DFT-HSE06 predicts that As-doped wurtzite Al0.67Sc0.33N (2.08% anion substitution) (stress-free, one quasi-random Al32Sc16N47As cell) (remark: the same calculation in r2SCAN+rVV10 missed its lab check) has an electromechanical coupling coefficient k_t² of 18.6 %.
DFT-PBEsol predicts that wurtzite AlN with Ca on 16.7% of the cation sites and Ti on 16.7% of the cation sites ((0001) film at -2% biaxial strain, one quasi-random Al32Ca8Ti8N48 cell) (remark: the same calculation in r2SCAN+rVV10 missed its lab check) has an electromechanical coupling coefficient k_t² of 4.7 %.